Computed values

Q: What does DFT (r2SCAN) give for PdRhMg2 in P4/mmm?
A: The hyperbolic window width is 0.00 eV and the mean interband ε″ (800–2500 nm) is 24.